Q: What does HSE give for an added Cl atom (bonded to 1 Si at 2.08 Å; 0.4 Å into the amorphous SiO2 from the Si/SiO2 interface at the channel's upper face) at a Si dangling bond (backed by two Si and one O) with added Cl (charge 0; 0.2 Å into the Si from the Si/SiO2 interface at the channel's upper face) in a stack of HfO2/SiO2 on Si(001) (remark: one small model of the interface)?
A: The q<sub>IAO</sub>(Cl) in the ground state is -0.28 e.